formula & system & theory & remark & (+/−) CTL below the CBM [eV] \\
\hline
Cl on O's site in amorphous InGaZnO4 & at an O site originally bonded to Ga at 1.82 Å, In at 2.10 Å, In at 2.11 Å & HSE06 (relaxed in HSE06) & a learned potential made the glass; not checked against measurements; one site in one model & -0.71 \\